CoAs2 in P21/c by r2SCAN meta-GGA (remark: By 300 K the gap moves by over half of itself, which is too much for a theory of second order) => slope of E_g(T) at 300 K from lattice expansion alone -0.08 meV/K, implicit (lattice dilation) part of the zero-point bandgap correction -14 meV, lattice-expansion term of the band-gap renormalisation at 300 K -30 meV
Fe3Al2Si3 in P-1 by r2SCAN meta-GGA => slope of E_g(T) at 300 K from lattice expansion alone -0.03 meV/K, implicit (lattice dilation) part of the zero-point bandgap correction -6 meV, lattice-expansion term of the band-gap renormalisation at 300 K -12 meV
otavite (CdCO3) by r2SCAN meta-GGA => slope of E_g(T) at 300 K from lattice expansion alone -0.18 meV/K, implicit (lattice dilation) part of the zero-point bandgap correction -54 meV, lattice-expansion term of the band-gap renormalisation at 300 K -84 meV
SrAl2S4 in Cccm by r2SCAN meta-GGA => slope of E_g(T) at 300 K from lattice expansion alone 0.04 meV/K, implicit (lattice dilation) part of the zero-point bandgap correction 4 meV, lattice-expansion term of the band-gap renormalisation at 300 K 13 meV
ordered Mg0.75Zn0.25O in Cm by r2SCAN meta-GGA => dE_g/dT at 300 K -0.63 meV/K, band gap ZPR -462 meV, E_g(300 K) − E_g(static lattice) -566 meV, band gap shift ΔE_g at 300 K relative to 0 K -104 meV, average ion-clamped dielectric constant 3.10
BaSi(PO4)2 in C2/m by r2SCAN meta-GGA => dE_g/dT at 300 K -1.08 meV/K, band gap ZPR -682 meV, E_g(300 K) − E_g(static lattice) -879 meV, band gap shift ΔE_g at 300 K relative to 0 K -197 meV, average ion-clamped dielectric constant 2.70
tetragonal GeO2 by r2SCAN meta-GGA => slope of E_g(T) at 300 K from lattice expansion alone -0.22 meV/K, implicit (lattice dilation) part of the zero-point bandgap correction -110 meV, lattice-expansion term of the band-gap renormalisation at 300 K -142 meV
2H-MoSe2 in P63/mmc by r2SCAN meta-GGA => constant-volume temperature coefficient of the bandgap at 300 K -0.17 meV/K, band gap ZPR at fixed lattice parameters -30 meV, phonon-induced band gap shift at 300 K (fixed lattice, including zero-point motion) -63 meV
cubic Hf3N4 in I-43d by r2SCAN meta-GGA => slope of E_g(T) at 300 K from lattice expansion alone 0.02 meV/K, implicit (lattice dilation) part of the zero-point bandgap correction 3 meV, lattice-expansion term of the band-gap renormalisation at 300 K 6 meV
BaSi7P10 in P1 by r2SCAN meta-GGA => constant-volume temperature coefficient of the bandgap at 300 K -0.37 meV/K, band gap ZPR at fixed lattice parameters -89 meV, phonon-induced band gap shift at 300 K (fixed lattice, including zero-point motion) -160 meV
ceria (CeO2) in Fm-3m by r2SCAN meta-GGA => constant-volume temperature coefficient of the bandgap at 300 K -0.36 meV/K, band gap ZPR at fixed lattice parameters -354 meV, phonon-induced band gap shift at 300 K (fixed lattice, including zero-point motion) -400 meV
monoclinic GaAlO3 in C2/m by r2SCAN meta-GGA => slope of E_g(T) at 300 K from lattice expansion alone -0.12 meV/K, implicit (lattice dilation) part of the zero-point bandgap correction -69 meV, lattice-expansion term of the band-gap renormalisation at 300 K -85 meV
C-type Lu2Si2O7 by r2SCAN meta-GGA => slope of E_g(T) at 300 K from lattice expansion alone -0.07 meV/K, implicit (lattice dilation) part of the zero-point bandgap correction -20 meV, lattice-expansion term of the band-gap renormalisation at 300 K -32 meV
ordered Mg0.5Cd0.5Se in P-4m2 by r2SCAN meta-GGA => constant-volume temperature coefficient of the bandgap at 300 K -0.57 meV/K, band gap ZPR at fixed lattice parameters -89 meV, phonon-induced band gap shift at 300 K (fixed lattice, including zero-point motion) -217 meV
Sr2MgSb2 in Cmc21 by r2SCAN meta-GGA => constant-volume temperature coefficient of the bandgap at 300 K -0.23 meV/K, band gap ZPR at fixed lattice parameters -55 meV, phonon-induced band gap shift at 300 K (fixed lattice, including zero-point motion) -105 meV
CdS in P63mc by r2SCAN meta-GGA => dE_g/dT at 300 K -0.47 meV/K, band gap ZPR -98 meV, E_g(300 K) − E_g(static lattice) -199 meV, band gap shift ΔE_g at 300 K relative to 0 K -101 meV, average ion-clamped dielectric constant 5.40; vs experiment: CdS (wurtzite, P63mc): electronic permittivity = 5.31
ordered CdSe0.25S0.75 in Pmn21 by r2SCAN meta-GGA => constant-volume temperature coefficient of the bandgap at 300 K -0.37 meV/K, band gap ZPR at fixed lattice parameters -80 meV, phonon-induced band gap shift at 300 K (fixed lattice, including zero-point motion) -161 meV
Sc2TiO5 in Cmc21 by r2SCAN meta-GGA => dE_g/dT at 300 K -0.49 meV/K, band gap ZPR -652 meV, E_g(300 K) − E_g(static lattice) -715 meV, band gap shift ΔE_g at 300 K relative to 0 K -63 meV, average ion-clamped dielectric constant 4.40
FeGa3 in P42/mnm by r2SCAN meta-GGA => dE_g/dT at 300 K -0.34 meV/K, band gap ZPR -67 meV, E_g(300 K) − E_g(static lattice) -134 meV, band gap shift ΔE_g at 300 K relative to 0 K -67 meV, average ion-clamped dielectric constant 22.20
InSe3 in P1 by r2SCAN meta-GGA => constant-volume temperature coefficient of the bandgap at 300 K -0.75 meV/K, band gap ZPR at fixed lattice parameters -83 meV, phonon-induced band gap shift at 300 K (fixed lattice, including zero-point motion) -267 meV
calciotantite (CaTa4O11) by r2SCAN meta-GGA => dE_g/dT at 300 K -0.63 meV/K, band gap ZPR -596 meV, E_g(300 K) − E_g(static lattice) -702 meV, band gap shift ΔE_g at 300 K relative to 0 K -106 meV, average ion-clamped dielectric constant 4.70
BiMg2InO6 in R3 by r2SCAN meta-GGA => slope of E_g(T) at 300 K from lattice expansion alone -0.10 meV/K, implicit (lattice dilation) part of the zero-point bandgap correction -38 meV, lattice-expansion term of the band-gap renormalisation at 300 K -54 meV
BaSrMgTeO6 in F-43m by r2SCAN meta-GGA => constant-volume temperature coefficient of the bandgap at 300 K -0.72 meV/K, band gap ZPR at fixed lattice parameters -470 meV, phonon-induced band gap shift at 300 K (fixed lattice, including zero-point motion) -584 meV
SrCaZnAs2 in Cmc21 by r2SCAN meta-GGA => constant-volume temperature coefficient of the bandgap at 300 K -0.17 meV/K, band gap ZPR at fixed lattice parameters -51 meV, phonon-induced band gap shift at 300 K (fixed lattice, including zero-point motion) -85 meV